A neutral vacancy on the Mg sublattice (V_Mg) (next to 1 Al, 1 Bi and 10 Mg) in Mg14AlBi (space group P-6m2) (32-atom simulation cell) was studied in DFT (PBE), where its average outward movement of the atoms coordinating the defect site equals -0.036 angstrom and its maximum displacement of a host atom from its unrelaxed position equals 0.159 angstrom.
Within rev-vdW-DF2, a neutral vacancy on the Zr sublattice (V_Zr) (site 2 of 2) in zirconium(IV) carbide (space group R3m) (28-atom simulation cell) is found to have an average outward movement of the atoms coordinating the defect site of 0.142 angstrom and a maximum displacement of a host atom from its unrelaxed position of 0.225 angstrom.
A neutral vacancy on the Ba sublattice (V_Ba) in Ba2NbSnO6 (space group P4/mmm) (30-atom simulation cell) was studied in DFT (PBE), where its average outward movement of the atoms coordinating the defect site equals 0.074 angstrom and its maximum displacement of a host atom from its unrelaxed position equals 0.251 angstrom.
Within r2SCAN meta-GGA, a neutral W-on-Mo antisite defect (W_Mo) in ordered W0.875Mo0.125 (space group P-4m2) (32-atom simulation cell) is found to have an average outward movement of the atoms coordinating the defect site of 0.000 angstrom and a maximum displacement of a host atom from its unrelaxed position of 0.013 angstrom.
Within r2SCAN meta-GGA, a neutral vacancy on the Cd sublattice (V_Cd) in CdZn2Te3 (space group P3m1) (24-atom simulation cell) is found to have an average outward movement of the atoms coordinating the defect site of -0.242 angstrom and a maximum displacement of a host atom from its unrelaxed position of 0.274 angstrom.
Within r2SCAN meta-GGA, a neutral vacancy on the Sb sublattice (V_Sb) in titanium diantimonide (space group I4/mcm) (24-atom simulation cell) is found to have an average outward movement of the atoms coordinating the defect site of 0.066 angstrom and a maximum displacement of a host atom from its unrelaxed position of 0.134 angstrom.
Within DFT (PBE), a neutral In-on-Ti antisite defect (In_Ti) (site 1 of 2) in Ti4InAlN2 (space group P-6m2) (32-atom simulation cell) is found to have an average outward movement of the atoms coordinating the defect site of 0.103 angstrom and a maximum displacement of a host atom from its unrelaxed position of 0.185 angstrom.
A neutral vacancy on the In sublattice (V_In) in In2PN (space group P-4m2) (32-atom simulation cell) was studied in DFT (PBE), where its average outward movement of the atoms coordinating the defect site equals -0.170 angstrom and its maximum displacement of a host atom from its unrelaxed position equals 0.795 angstrom.
A neutral vacancy on the N sublattice (V_N) (site 2 of 2) in HfTaN2 (space group Amm2) (36-atom simulation cell) was studied in DFT (PBEsol), where its average outward movement of the atoms coordinating the defect site equals -0.001 angstrom and its maximum displacement of a host atom from its unrelaxed position equals 0.044 angstrom.
A neutral Mn-on-Ni antisite defect (Mn_Ni) in Mn2NiO3 (space group P-3m1) (48-atom simulation cell) was studied in DFT (PBE), where its average outward movement of the atoms coordinating the defect site equals 0.029 angstrom and its maximum displacement of a host atom from its unrelaxed position equals 0.062 angstrom.
A neutral vacancy on the Li sublattice (V_Li) (site 2 of 2) in Li2TaNbO6 (space group R3) (40-atom simulation cell) was studied in DFT (PBEsol), where its average outward movement of the atoms coordinating the defect site equals 0.110 angstrom and its maximum displacement of a host atom from its unrelaxed position equals 0.145 angstrom.
Within DFT (PBEsol), a neutral Ni-on-Si antisite defect (Ni_Si) in fluorite-type nickel disilicide (24-atom simulation cell) is found to have an average outward movement of the atoms coordinating the defect site of 0.098 angstrom and a maximum displacement of a host atom from its unrelaxed position of 0.120 angstrom.